{"compound": "V3SnGe5", "space_group": "C2", "method": "r²SCAN", "average nearest-neighbor distance around Ge (CN = 10) [angstrom]": 2.738, "average nearest-neighbor distance around Sn (CN = 10) [angstrom]": 2.778}